Calculated properties

LAK on r²SCAN geometries gives an O atom (neighbours Ga at 1.88 Å (which has 4 O), In at 2.10 Å (6 O), Zn at 2.22 Å (5 O), In at 2.36 Å (5 O); 2.82 Å from the defect) at an O vacancy (charge +2; the missing O was bonded to 1 In, 1 Ga and 2 Zn; nearest metals In at 2.3 Å, Zn at 2.4 Å, Zn at 2.5 Å, Ga at 2.8 Å and Zn at 3.4 Å) in low-density non-crystalline InGaZnO₄ (mass density 5.24 g/cm³) (remark: such values missed their lab check; a learned potential made the glass) a ¹⁷O NMR quadrupolar coupling parameter C_Q of 2.58 MHz and an EFG asymmetry parameter η of 0.58.